Simulation summary

At the scalar-relativistic PBE0 level, a pair of neutral Ba and Ta atoms in vacuum (lowest electronic state found, classical scattering by the repulsive part of the potential, by centre-of-mass energy) (remark: not checked against measurements) shows an elastic momentum-transfer cross section Q_m at 100 eV of 5.81 Å², an elastic momentum-transfer cross section Q_m at 300 eV of 3.76 Å², an elastic momentum-transfer cross section Q_m at 1000 eV of 2.15 Å² and an elastic momentum-transfer cross section Q_m at 3000 eV of 1.21 Å².
According to scalar-relativistic r2SCAN, a pair of neutral Ga and Tc atoms in vacuum (lowest electronic state found, classical scattering by the repulsive part of the potential, by centre-of-mass energy) (remark: not checked against measurements) has an elastic momentum-transfer cross section Q_m at 100 eV of 4.24 Å², an elastic momentum-transfer cross section Q_m at 300 eV of 2.64 Å², an elastic momentum-transfer cross section Q_m at 1000 eV of 1.44 Å² and an elastic momentum-transfer cross section Q_m at 3000 eV of 0.784 Å².
At the scalar-relativistic LDA level, an isolated pair of neutral B and Cu atoms (lowest electronic state found, classical scattering by the repulsive part of the potential, by centre-of-mass energy) (remark: not checked against measurements) shows an elastic momentum-transfer cross section Q_m at 100 eV of 1.77 Å², an elastic momentum-transfer cross section Q_m at 300 eV of 1.01 Å², an elastic momentum-transfer cross section Q_m at 1000 eV of 0.455 Å² and an elastic momentum-transfer cross section Q_m at 3000 eV of 0.184 Å².
According to scalar-relativistic MP2, a pair of neutral Mo and Cd atoms in vacuum (lowest electronic state found, classical scattering by the repulsive part of the potential, by centre-of-mass energy) (remark: not checked against measurements) has an elastic momentum-transfer cross section Q_m at 100 eV of 5.11 Å², an elastic momentum-transfer cross section Q_m at 300 eV of 3.20 Å², an elastic momentum-transfer cross section Q_m at 1000 eV of 1.83 Å² and an elastic momentum-transfer cross section Q_m at 3000 eV of 0.996 Å².
According to scalar-relativistic LDA, a pair of neutral Cl and Tl atoms in vacuum (lowest electronic state found, classical scattering by the repulsive part of the potential, by centre-of-mass energy) (remark: not checked against measurements) has an elastic momentum-transfer cross section Q_m at 100 eV of 4.44 Å², an elastic momentum-transfer cross section Q_m at 300 eV of 2.75 Å², an elastic momentum-transfer cross section Q_m at 1000 eV of 1.50 Å² and an elastic momentum-transfer cross section Q_m at 3000 eV of 0.766 Å².
According to scalar-relativistic PBE0, a pair of neutral Zr and Tc atoms in vacuum (lowest electronic state found, classical scattering by the repulsive part of the potential, by centre-of-mass energy) (remark: not checked against measurements) has an elastic momentum-transfer cross section Q_m at 100 eV of 4.36 Å², an elastic momentum-transfer cross section Q_m at 300 eV of 2.97 Å², an elastic momentum-transfer cross section Q_m at 1000 eV of 1.72 Å² and an elastic momentum-transfer cross section Q_m at 3000 eV of 0.903 Å².
At the scalar-relativistic r2SCAN level, a pair of neutral Zn and Pt atoms in vacuum (lowest electronic state found, classical scattering by the repulsive part of the potential, by centre-of-mass energy) (remark: not checked against measurements) shows an elastic momentum-transfer cross section Q_m at 100 eV of 4.51 Å², an elastic momentum-transfer cross section Q_m at 300 eV of 2.92 Å², an elastic momentum-transfer cross section Q_m at 1000 eV of 1.66 Å² and an elastic momentum-transfer cross section Q_m at 3000 eV of 0.938 Å².
At the scalar-relativistic r2SCAN level, a pair of neutral C and Os atoms in vacuum (lowest electronic state found, classical scattering by the repulsive part of the potential, by centre-of-mass energy) (remark: not checked against measurements) shows an elastic momentum-transfer cross section Q_m at 100 eV of 2.55 Å², an elastic momentum-transfer cross section Q_m at 300 eV of 1.59 Å², an elastic momentum-transfer cross section Q_m at 1000 eV of 0.801 Å² and an elastic momentum-transfer cross section Q_m at 3000 eV of 0.376 Å².